According to r2SCAN+rVV10, melt-quenched amorphous As46Te54 (remark: a learned potential made the glass) has a dielectric constant (electronic part) of 15.8 and a total static dielectric constant of 26.5. At the r2SCAN+rVV10 level, melt-quenched amorphous La0.5Nb0.37Ba0.13O1.805 (remark: a learned potential made the glass) shows a dielectric constant (electronic part) of 4.08 and a total static dielectric constant of 21.6. At the r2SCAN+rVV10 level, melt-quenched amorphous In0.82W0.18O1.77 (remark: a learned potential made the glass) shows a dielectric constant (electronic part) of 4.50 and a total static dielectric constant of 18.5. According to r2SCAN+rVV10, melt-quenched amorphous Si0.79Al0.21OxNy (N/(N+O) = 0.13) (remark: a learned potential made the glass; the cells have voids) has a dielectric constant (electronic part) of 2.51 and a total static dielectric constant of 5.23. According to r2SCAN+rVV10, melt-quenched amorphous Hf0.74La0.26OxNy (N/(N+O) = 0.27) (remark: a learned potential made the glass) has a dielectric constant (electronic part) of 5.11 and a total static dielectric constant of 24.5. According to r2SCAN+rVV10, melt-quenched amorphous Al0.55Si0.26P0.19O1.82 (remark: a learned potential made the glass) has a dielectric constant (electronic part) of 2.44 and a total static dielectric constant of 6.17. According to r2SCAN+rVV10, melt-quenched amorphous B0.67Ca0.33O1.335 (remark: a learned potential made the glass) has a dielectric constant (electronic part) of 2.64 and a total static dielectric constant of 7.81. According to r2SCAN+rVV10, melt-quenched amorphous Si0.91Y0.09OxNy (N/(N+O) = 0.17) (remark: a learned potential made the glass) has a dielectric constant (electronic part) of 2.60 and a total static dielectric constant of 5.62. At the r2SCAN+rVV10 level, melt-quenched amorphous Si0.66Mg0.26La0.08O1.7 (remark: a learned potential made the glass) shows a dielectric constant (electronic part) of 2.53 and a total static dielectric constant of 6.64. At the r2SCAN+rVV10 level, melt-quenched amorphous In0.68Ga0.32O1.5 (remark: a learned potential made the glass) shows a dielectric constant (electronic part) of 4.26 and a total static dielectric constant of 15.8. At the r2SCAN+rVV10 level, melt-quenched amorphous Si0.63Ca0.37OxNy (N/(N+O) = 0.4) (remark: a learned potential made the glass) shows a dielectric constant (electronic part) of 3.17 and a total static dielectric constant of 9.31. According to r2SCAN+rVV10, melt-quenched amorphous Ti0.68Zr0.32O2 (remark: a learned potential made the glass) has a dielectric constant (electronic part) of 5.22 and a total static dielectric constant of 28.0.